Computed values

[rSCAN] GaB6As in No. 5: electronic density of states near the Fermi level (within about 0.4 eV) = 0.124 states/eV per atom
[r²SCAN] ordered Sn0.375Si0.125Ge0.5 in No. 215, boron replacing tin, 1/12 substitution (remark: doubtful): electronic density of states near the Fermi level (within about 0.4 eV) = 0.117 states/eV per atom